Simulation summary

B3LYP predicts that the titanium aluminum carbide Ti3AlC2 (P63/mmc, no. 194) has an elastic stiffness constant C33 of 310 GPa, an elastic stiffness constant C44 of 122 GPa and an elastic stiffness constant C66 of 150 GPa.